1. scandium at the coincidence-lattice interface of copper (111) with the nitrogen-terminated (111) face of TiN, one impurity atom per 0.66 nm², near-coincidence match of 4:3 surface cells, in-plane rotation 30°, misfit accommodated by straining TiN -2.4% and -2.4%: PBEsol (remark: the same calculation in r2SCAN missed its lab check; an idealized interface, with no sites tried inside the TiN; the two sides sheared, so it depends on the coverage) Rice-Wang strengthening energy per solute atom (positive = strengthening, negative = embrittling), solute remaining on the TiN surface -2.29 eV